Calculated properties

According to DFT (PBEsol), AlNiZr [P-62m] ((0001) biaxial strain, ε = -1.5%) (remark: doubtful) has a strain energy of 0.661 meV per atom. According to PBE+D3(BJ), SnMoS4 [P-6m2] (+4.5% uniaxial strain along [0001]) has a strain energy of 4.346 meV per atom and a σ_uniaxial (tensile > 0) of 1.544 GPa. According to DFT (PBE), beta-tin nitride (-0.75% [0001] uniaxial strain) has a strain energy of 0.609 meV per atom and a σ_uniaxial (tensile > 0) of -1.538 GPa. According to GFN1-xTB (tight binding), AlGa2P3 [P3m1] (+1% [0001] uniaxial strain) has a strain energy of 0.807 meV per atom and a σ_uniaxial (tensile > 0) of 1.178 GPa. At the non-SCC DFTB (tight binding) level, high quartz (silica) ((0001) biaxial strain, ε = -1.6%) shows a strain energy of 2.862 meV per atom and an average in-plane stress (tensile positive) of -2.196 GPa. At the DFT (PBEsol) level, h-tungsten trioxide [P6/mmm] ((10-10) biaxial strain, ε = -1%) shows a strain energy of 5.546 meV per atom and an average in-plane stress (tensile positive) of -5.321 GPa. At the PET-OMat-S (machine-learned potential) level, copper chromium disulfide (CuCrS2) [R3m] ((0001) biaxial strain, ε = +2%) shows a strain energy of 6.109 meV per atom and an average in-plane stress (tensile positive) of 2.917 GPa. According to DFT (PBEsol), NiCo4Fe5 [R-3m] ((0001) biaxial strain, ε = +0.75%) (remark: doubtful) has a strain energy of 1.628 meV per atom.